First-principles data

Crystal; Theory; Result
Σ7 twist (111) grain boundary in Cu, second form; PET-MAD (a learned potential); excess volume 0.272 Å
second structural variant of the Σ9(114) boundary in molybdenum with sulfur occupying interstice 2; r2SCAN; "excess volume 0.710 Å; specific resistance AR 1.290 fΩ m²"